When Ta2AlC MAX phase (#194) is calculated with r²SCAN+D4, the bulk modulus is 211 GPa. Experiment gives Ta2AlC (P63/mmc) a bulk modulus of 251 GPa (MAX phase).